crystal  symmetry  method  remark  formation energy [eV per atom]
InO₃Sc  #31  DFT-LDA  doubtful: it includes the strain energy of another functional's geometry  -2.69
YHf2Co3  P4/mmm  MACE-MPA-0 (machine-learned potential)  -  -0.33